Relaxed structures from a DFT study of MoO2Cl2 adsorbed on Si-terminated tetragonal MoSi2(112) precovered with 7.3 H per nm²

They can include metastable forms and reference structures, such as a clean host or a free molecule. Learned potentials proposed many of the starting structures, and made any amorphous part.

A slab (Cl2H9Mo25O2Si60), relaxed in rev-vdW-DF2 with the first 48 atoms held:
98
Lattice="12.8556 0 0 -3.222 9.6417 0 0 0 27.5" pbc="T T F"
Si 3.178 3.18 6
Si 9.606 3.18 6
Si -0.039 6.394 6
Si 6.389 6.394 6
Si 3.172 9.608 6
Si 9.6 9.608 6
Si 5.609 2.397 6.673
Si 12.036 2.397 6.673
Si 2.392 5.611 6.673
Si 8.82 5.611 6.673
Si -0.825 8.825 6.673
Si 5.603 8.825 6.673
Mo 1.581 1.583 7.321
Mo 8.009 1.583 7.321
Mo 4.793 4.797 7.321
Mo 11.22 4.797 7.321
Mo 1.576 8.011 7.321
Mo 8.004 8.011 7.321
Si 3.982 0.769 7.968
Si 10.41 0.769 7.968
Si 0.765 3.983 7.968
Si 7.193 3.983 7.968
Si 3.977 7.197 7.968
Si 10.404 7.197 7.968
Si 3.196 3.199 8.641
Si 9.624 3.199 8.641
Si -0.02 6.413 8.641
Si 6.407 6.413 8.641
Si 3.191 9.627 8.641
Si 9.619 9.627 8.641
Mo 5.597 2.385 9.289
Mo 12.024 2.385 9.289
Mo 2.38 5.599 9.289
Mo 8.808 5.599 9.289
Mo -0.836 8.813 9.289
Mo 5.591 8.813 9.289
Si 1.57 1.571 9.937
Si 7.997 1.571 9.937
Si 4.781 4.785 9.937
Si 11.209 4.785 9.937
Si 1.564 7.999 9.937
Si 7.992 7.999 9.937
Si 4 0.787 10.609
Si 10.428 0.787 10.609
Si 0.784 4.001 10.609
Si 7.212 4.001 10.609
Si 3.995 7.215 10.609
Si 10.423 7.215 10.609
Mo 3.156 3.19 11.242
Mo 3.197 9.618 11.243
Mo 9.627 3.2 11.275
Mo -0.027 6.393 11.291
Mo 6.414 6.394 11.289
Mo 9.615 9.628 11.271
Si 2.398 5.604 11.837
Si 12.027 2.413 11.886
Si 8.804 5.621 11.931
Si -0.822 8.818 11.883
Si 5.623 8.816 11.897
Si 5.6 2.39 11.959
Si 4.743 4.744 12.594
Si 8.058 8.059 12.614
Si 1.591 1.552 12.678
Si 7.982 1.596 12.672
Si 1.589 7.992 12.712
Si 11.215 4.787 12.771
Mo 4.021 0.773 13.131
Mo 4.026 7.208 13.134
Mo 10.435 0.803 13.172
Mo 0.799 4.022 13.242
Mo 7.199 4.031 13.213
Mo -2.418 7.242 13.202
Si 9.614 3.105 13.84
Si 6.348 6.428 13.828
Si 3.114 9.589 13.795
Si 9.641 9.578 13.848
Si 3.042 3.091 13.936
Si -0.023 6.414 13.864
Si 2.489 5.646 14.386
H 7.377 7.426 14.405
Si -0.553 2.194 14.515
Si 9.201 5.355 14.535
Si -0.533 8.743 14.529
Si 5.341 9.198 14.501
H 10.297 0.218 14.833
O 6.083 3.293 14.94
H 0.532 3.67 14.943
H 10.029 6.952 14.897
Si 5.021 1.927 15.137
Mo 4.807 4.874 15.145
O 3.727 3.095 15.556
H -0.726 2.171 16.005
H 9.152 5.296 16.035
H -0.689 8.694 16.029
H 5.309 9.12 15.998
H 5.396 1.349 16.463
Cl 2.795 5.819 16.565
Cl 6.081 6.158 16.675

A slab (H9Mo24Si60), relaxed in rev-vdW-DF2 with the first 48 atoms held:
93
Lattice="12.8556 0 0 -3.222 9.6417 0 0 0 27.5" pbc="T T F"
Si 3.178 3.18 6
Si 9.606 3.18 6
Si -0.039 6.394 6
Si 6.389 6.394 6
Si 3.172 9.608 6
Si 9.6 9.608 6
Si 5.609 2.397 6.673
Si 12.036 2.397 6.673
Si 2.392 5.611 6.673
Si 8.82 5.611 6.673
Si -0.825 8.825 6.673
Si 5.603 8.825 6.673
Mo 1.581 1.583 7.321
Mo 8.009 1.583 7.321
Mo 4.793 4.797 7.321
Mo 11.22 4.797 7.321
Mo 1.576 8.011 7.321
Mo 8.004 8.011 7.321
Si 3.982 0.769 7.968
Si 10.41 0.769 7.968
Si 0.765 3.983 7.968
Si 7.193 3.983 7.968
Si 3.977 7.197 7.968
Si 10.404 7.197 7.968
Si 3.196 3.199 8.641
Si 9.624 3.199 8.641
Si -0.02 6.413 8.641
Si 6.407 6.413 8.641
Si 3.191 9.627 8.641
Si 9.619 9.627 8.641
Mo 5.597 2.385 9.289
Mo 12.024 2.385 9.289
Mo 2.38 5.599 9.289
Mo 8.808 5.599 9.289
Mo -0.836 8.813 9.289
Mo 5.591 8.813 9.289
Si 1.57 1.571 9.937
Si 7.997 1.571 9.937
Si 4.781 4.785 9.937
Si 11.209 4.785 9.937
Si 1.564 7.999 9.937
Si 7.992 7.999 9.937
Si 4 0.787 10.609
Si 10.428 0.787 10.609
Si 0.784 4.001 10.609
Si 7.212 4.001 10.609
Si 3.995 7.215 10.609
Si 10.423 7.215 10.609
Mo 3.17 3.202 11.277
Mo 9.636 3.188 11.276
Mo -0.03 6.397 11.277
Mo 6.4 6.416 11.273
Mo 3.2 9.614 11.267
Mo 9.614 9.623 11.274
Si 2.374 5.629 11.846
Si 5.616 2.388 11.867
Si 12.031 2.405 11.886
Si 8.806 5.633 11.906
Si -0.823 8.828 11.878
Si 5.631 8.8 11.894
Si 4.787 4.752 12.632
Si 1.604 1.575 12.725
Si 7.993 1.589 12.712
Si 11.225 4.778 12.739
Si 1.58 8.01 12.73
Si 8.024 8.018 12.676
Mo 4.015 0.797 13.124
Mo 7.212 4.009 13.12
Mo 10.439 0.796 13.196
Mo 0.803 4.024 13.234
Mo -2.409 7.229 13.2
Mo 4.026 7.234 13.177
Si 6.326 0.001 13.848
Si -0.01 6.383 13.849
Si 9.652 9.557 13.834
Si 3.225 3.103 13.885
Si 9.61 3.115 13.861
Si 6.309 6.276 13.884
Si 2.693 5.501 14.29
H 7.393 7.378 14.299
Si -0.522 2.175 14.508
Si 5.66 2.497 14.497
Si 9.139 5.366 14.501
Si -0.503 8.685 14.499
Si 5.39 9.146 14.493
H 10.35 0.243 14.864
H 0.43 3.726 14.932
H 10.135 6.894 14.903
H -0.666 2.135 16.002
H 5.61 2.389 16.002
H 8.985 5.38 15.997
H -0.622 8.669 16.003
H 5.372 9.043 15.994
